We ran DFT (PBEsol) on LaScFe₂O₆ (R32) and found that its average DOS within approximately ±0.2 eV of the Fermi level is 0.501 states/eV per atom, its near-EF spin polarization is -71.19 % and its maximum local spin moment is 2.546 μ_B.

We ran DFT (PBEsol) on Mo₂Ru₃Ag₃ (Amm2) (+3.6% shear, axes [001] and [010]) and found that its average DOS within approximately ±0.2 eV of the Fermi level is 0.676 states/eV per atom, its E_strain is 4.902 meV per atom and its σ_shear is 2.890 GPa.